We ran r2SCAN-D4/SMD//B3LYP-D4 with 12 explicit outer waters on the ligand-exchange equilibrium [SiO(OH)3]⁻ + C4H6O5 ⇌ [Si(C4H4O5)(OH)3]⁻ + H2O in water (ligand, in any protonation state: L-malate) (remark: not checked against measurements, and ωB97M-V/SMD's mean absolute error on binding constants is 1.8 log units) and found that its log K at 25 °C is 2.8.

When the ligand exchange [TiO(OH)4]²⁻ + C6H8O7 → [Ti(C6H5O7)(OH)3]²⁻ + 2 H2O in water (ligand, in any protonation state: citrate) is calculated with r2SCAN-D4/SMD//B3LYP-D4 with 12 explicit outer waters (remark: not checked against measurements, and ωB97M-V/SMD's mean absolute error on binding constants is 1.8 log units), the log K at 25 °C is 18.2.

We ran LC-ωPBE-D3(BJ)/SMD//B3LYP-D4 with no outer waters and a literature proton hydration energy on the aqueous equilibrium [TiO(SO4)(H2O)4] + HSO4⁻ + H⁺ ⇌ [Ti(SO4)2(H2O)4] + H2O (ligand, in any protonation state: sulfate) (remark: not checked against measurements, and ωB97M-V/SMD's mean absolute error on binding constants is 8.1 log units) and found that its log K at 25 °C is -6.6.

When [PtCl3(OH)3]²⁻(aq) + Cl⁻(aq) + H⁺(aq) ⇌ [PtCl4(OH)2]²⁻(aq) + H2O is calculated with r2SCAN-D4/SMD//B3LYP-D4 with no outer waters and a literature proton hydration energy (remark: not checked against measurements, and ωB97M-V/SMD's mean absolute error on binding constants is 8.1 log units), the log K at 25 °C is 14.0.

We ran ωB97M-V/SMD//B3LYP-D4 with 12 explicit outer waters plus a DLPNO-CCSD(T) correction found without them on the ligand exchange [Hf(OH)6]²⁻ + C4H6O6 → [Hf(C4H3O6)(OH)3(H2O)]²⁻ + 2 H2O in water (ligand, in any protonation state: L-tartrate) (remark: not checked against measurements, and ωB97M-V/SMD's mean absolute error on binding constants is 1.8 log units; a structure keeps a stray imaginary mode) and found that its log K at 25 °C is 17.3.

We ran LC-ωPBE-D3(BJ)/SMD//B3LYP-D4 with no outer waters on the ligand-exchange equilibrium [MoO3(C2H4NO2)(H2O)]⁻ + C2H5NO2 ⇌ [MoO3(C2H4NO2)(C2H5NO2)]⁻ + H2O in water (ligand, in any protonation state: glycinate) (remark: not checked against measurements, and ωB97M-V/SMD's mean absolute error on binding constants is 8.1 log units) and found that its log K at 25 °C is 1.4.

We ran ωB97M-V/C-PCM//B3LYP-D4 with no outer waters on the aqueous equilibrium [MoO2(OH)2(H2O)] + H4SiO4 ⇌ [MoO2(H3SiO4)(OH)(H2O)2] (ligand, in any protonation state: silicate) (remark: not checked against measurements, and ωB97M-V/SMD's mean absolute error on binding constants is 8.1 log units) and found that its log K at 25 °C is 1.3.

We ran r2SCAN-D4/SMD//B3LYP-D4 with no outer waters on the ligand-exchange equilibrium [Ge(OH)5]⁻ + H4SiO4 ⇌ [Ge(H3SiO4)(OH)4]⁻ + H2O in water (ligand, in any protonation state: silicate) (remark: not checked against measurements, and ωB97M-V/SMD's mean absolute error on binding constants is 8.1 log units) and found that its log K at 25 °C is 3.0.

We ran ωB97M-V/SMD//B3LYP-D4 with 12 explicit outer waters plus a DLPNO-CCSD(T) correction found without them on the complexation reaction [B(OH)3] + C6H8O7 ⇌ [B(C6H6O7)(OH)(H2O)] + H2O in aqueous medium (ligand, in any protonation state: citrate) (remark: not checked against measurements, and ωB97M-V/SMD's mean absolute error on binding constants is 1.8 log units) and found that its log K at 25 °C is 0.4.

We ran LC-ωPBE-D3(BJ)/SMD//B3LYP-D4 with no outer waters and a literature proton hydration energy on the aqueous equilibrium [WO2(OH)2(H2O)2] + Cl⁻ + H⁺ ⇌ [WO2Cl(OH)(H2O)2] + H2O (remark: not checked against measurements, and ωB97M-V/SMD's mean absolute error on binding constants is 8.1 log units) and found that its log K at 25 °C is 6.2.

When the aqueous equilibrium [SiF2(OH)2] + HF ⇌ [SiF3(OH)(H2O)] is calculated with DLPNO-CCSD(T)/CBS//B3LYP-D4 plus ωB97M-V/SMD solvation with no outer waters (remark: not checked against measurements, and ωB97M-V/SMD's mean absolute error on binding constants is 8.1 log units), the log K at 25 °C is 0.7.

We ran ωB97M-V/C-PCM//B3LYP-D4 with no outer waters on the aqueous equilibrium [GeF3(OH)2]⁻ + HF ⇌ [GeF4(OH)(H2O)]⁻ (remark: not checked against measurements, and ωB97M-V/SMD's mean absolute error on binding constants is 8.1 log units) and found that its log K at 25 °C is 2.9.

When the aqueous equilibrium [NbO(OH)3(H2O)2] + HF ⇌ [NbOF(OH)2(H2O)2] + H2O is calculated with LC-ωPBE-D3(BJ)/SMD//B3LYP-D4 with no outer waters (remark: not checked against measurements, and ωB97M-V/SMD's mean absolute error on binding constants is 8.1 log units), the log K at 25 °C is 10.3.

We ran r2SCAN-D4/SMD//B3LYP-D4 with 12 explicit outer waters on the complexation reaction [Ge(C2H3O2)(OH)3(H2O)] + C2H4O2 ⇌ [Ge(C2H3O2)(C2H4O2)(OH)3] + H2O in aqueous medium (ligand, in any protonation state: acetate) (remark: not checked against measurements, and ωB97M-V/SMD's mean absolute error on binding constants is 1.8 log units) and found that its log K at 25 °C is -3.0.

When the complexation reaction [ReO2F2(OH)(H2O)] + HF ⇌ [ReO2F3(H2O)] + H2O in aqueous medium is calculated with DLPNO-CCSD(T)/CBS//B3LYP-D4 plus ωB97M-V/SMD solvation with no outer waters (remark: not checked against measurements, and ωB97M-V/SMD's mean absolute error on binding constants is 8.1 log units), the log K at 25 °C is 0.1.

We ran ωB97M-V/SMD//B3LYP-D4 with no outer waters on the ligand-exchange equilibrium [WO(O2)2(OH)(H2O)]⁻ + H2O2 ⇌ [WO(HO2)(O2)2(H2O)]⁻ + H2O in water (ligand, in any protonation state: peroxide) (remark: not checked against measurements, and ωB97M-V/SMD's mean absolute error on binding constants is 8.1 log units; a structure keeps a stray imaginary mode) and found that its log K at 25 °C is -1.2 and its ΔrG° at 25 °C is 7.1 kJ/mol.

When [ReO3(OH)(H2O)](aq) + H4SiO4 ⇌ [ReO3(H3SiO4)(H2O)2](aq) (ligand, in any protonation state: silicate) is calculated with r2SCAN-D4/SMD//B3LYP-D4 with no outer waters (remark: not checked against measurements, and ωB97M-V/SMD's mean absolute error on binding constants is 8.1 log units), the log K at 25 °C is -2.2.

When the complexation reaction [TaF2(OH)3(H2O)] + HF ⇌ [TaF3(OH)2(H2O)] + H2O in aqueous medium is calculated with ωB97M-V/SMD//B3LYP-D4 with no outer waters (remark: not checked against measurements, and ωB97M-V/SMD's mean absolute error on binding constants is 8.1 log units), the log K at 25 °C is 6.0 and the ΔrG° at 25 °C is -34.4 kJ/mol.

When the reaction [Hf(C3H2O4)(OH)2(H2O)3] + C3H4O4 ⇌ [Hf(C3H2O4)2(H2O)3] + 2 H2O in aqueous solution (ligand, in any protonation state: malonate) is calculated with PBE0-D3(BJ)/SMD//B3LYP-D4 with no outer waters (remark: not checked against measurements, and ωB97M-V/SMD's mean absolute error on binding constants is 8.1 log units), the log K at 25 °C is 7.6.

We ran ωB97M-V/C-PCM//B3LYP-D4 with no outer waters on [VO2(H2O)4]⁺(aq) + H4SiO4(aq) ⇌ [VO(H3SiO4)(OH)(H2O)3]⁺(aq) + H2O (ligand, in any protonation state: silicate) (remark: not checked against measurements, and ωB97M-V/SMD's mean absolute error on binding constants is 8.1 log units) and found that its log K at 25 °C is 1.8.

When the aqueous equilibrium [AsCl2(OH)] + Cl⁻ + H⁺ ⇌ [AsCl3(H2O)] is calculated with ωB97M-V/SMD//B3LYP-D4 with 12 explicit outer waters (remark: not checked against measurements, and ωB97M-V/SMD's mean absolute error on binding constants is 1.8 log units), the log K at 25 °C is -8.0 and the ΔrG° at 25 °C is 45.9 kJ/mol.

When [SiO2(OH)2]²⁻ + C2H4O3 ⇌ [SiO(C2H2O3)(OH)2]²⁻ + H2O in water (ligand, in any protonation state: glycolate) is calculated with DLPNO-CCSD(T)/CBS//B3LYP-D4 plus ωB97M-V/SMD solvation with no outer waters (remark: not checked against measurements, and ωB97M-V/SMD's mean absolute error on binding constants is 8.1 log units), the log K at 25 °C is 15.1.

We ran PBE0-D3(BJ)/SMD//B3LYP-D4 with 12 explicit outer waters on the aqueous equilibrium [Hf(OH)2(H2O)6]²⁺ + NO3⁻ + H⁺ ⇌ [Hf(NO3)(OH)(H2O)5]²⁺ + 2 H2O (ligand, in any protonation state: nitrate) (remark: not checked against measurements, and ωB97M-V/SMD's mean absolute error on binding constants is 1.8 log units) and found that its log K at 25 °C is 3.8.

We ran LC-ωPBE-D3(BJ)/SMD//B3LYP-D4 with no outer waters on the aqueous conversion of [MoO4]²⁻ to [MoO3(C6H4NO2)(OH)]²⁻ by uptake of one neutral C6H5NO2 molecule (ligand, in any protonation state: picolinate) (remark: not checked against measurements, and ωB97M-V/SMD's mean absolute error on binding constants is 8.1 log units) and found that its log K at 25 °C is -2.4.

When the complexation reaction [Si(H3SiO4)(OH)3] + H4SiO4 ⇌ [Si(H3SiO4)2(OH)2] + H2O in aqueous medium (ligand, in any protonation state: silicate) is calculated with r2SCAN-D4/SMD//B3LYP-D4 with 12 explicit outer waters (remark: not checked against measurements, and ωB97M-V/SMD's mean absolute error on binding constants is 1.8 log units; a structure keeps a stray imaginary mode), the log K at 25 °C is 0.3.

When the ligand-exchange equilibrium [Sb(OH)4]⁻ + C2H4O2 ⇌ [Sb(C2H3O2)(OH)3]⁻ + H2O in water (ligand, in any protonation state: acetate) is calculated with ωB97M-V/SMD//B3LYP-D4 with 12 explicit outer waters plus a DLPNO-CCSD(T) correction found without them (remark: not checked against measurements, and ωB97M-V/SMD's mean absolute error on binding constants is 1.8 log units), the log K at 25 °C is 8.4.

We ran r2SCAN-D4/SMD//B3LYP-D4 with 12 explicit outer waters on the ligand-exchange equilibrium [MoO3(OH)]⁻ + C6H8O7 ⇌ [MoO2(C6H6O7)(OH)]⁻ + H2O in water (ligand, in any protonation state: citrate) (remark: not checked against measurements, and ωB97M-V/SMD's mean absolute error on binding constants is 1.8 log units) and found that its log K at 25 °C is 5.1.

We ran ωB97M-V/SMD//B3LYP-D4 with no outer waters and a literature proton hydration energy on aqueous-phase ligand substitution ([NbOCl(OH)3(H2O)]⁻ + Cl⁻ + H⁺ ⇄ [NbOCl2(OH)2(H2O)]⁻ + H2O) (remark: not checked against measurements, and ωB97M-V/SMD's mean absolute error on binding constants is 8.1 log units) and found that its log K at 25 °C is 6.3 and its ΔrG° at 25 °C is -36.0 kJ/mol.

We ran PBE0-D3(BJ)/SMD//B3LYP-D4 with 12 explicit outer waters on the ligand exchange [Ge(OH)4] + Cl⁻ + H⁺ ⇌ [GeCl(OH)3] + H2O in water (remark: not checked against measurements, and ωB97M-V/SMD's mean absolute error on binding constants is 1.8 log units) and found that its log K at 25 °C is -3.2.

We ran PBE0-D3(BJ)/SMD//B3LYP-D4 with 12 explicit outer waters on [WO4]²⁻ + C6H8O7 ⇌ [WO2(C6H5O7)(OH)]²⁻ + H2O in water (ligand, in any protonation state: citrate) (remark: not checked against measurements, and ωB97M-V/SMD's mean absolute error on binding constants is 1.8 log units) and found that its log K at 25 °C is 7.5.

We ran ωB97M-V/SMD//B3LYP-D4 with no outer waters on the ligand-exchange equilibrium [Si(H2SiO4)(OH)3]⁻ + H4SiO4 ⇌ [Si(H2SiO4)(H3SiO4)(OH)2]⁻ + H2O in water (ligand, in any protonation state: silicate) (remark: not checked against measurements, and ωB97M-V/SMD's mean absolute error on binding constants is 8.1 log units) and found that its log K at 25 °C is 4.4 and its ΔrG° at 25 °C is -24.8 kJ/mol.

When the complexation reaction [WO2(H2PO4)(OH)(H2O)2] + H3PO4 ⇌ [WO(H2PO4)2(OH)2(H2O)] + H2O in aqueous medium (ligand, in any protonation state: phosphate) is calculated with ωB97M-V/SMD//B3LYP-D4 with 12 explicit outer waters (remark: not checked against measurements, and ωB97M-V/SMD's mean absolute error on binding constants is 1.8 log units), the log K at 25 °C is 1.0 and the ΔrG° at 25 °C is -5.5 kJ/mol.